[DFT-HSE06] C_O with an additional H near the a-SiO₂/a-InGaZnO₄ interface, model 2, 6.6 Å into the amorphous InGaZnO4 from interface 1 (remark: one site in one model; includes a wider rearrangement of the stack; an unsure charge correction; the passivant doesn't stay bonded at the defect; binding against interstitial H probably comes from the glass's unlike sites, not an attraction; its depth differs with its charge; not checked against measurements): binding energy (positive if bound) relative to interstitial H 5.0 Å into the amorphous InGaZnO4 (Fermi level at mid-gap of amorphous InGaZnO4) = 0.42 eV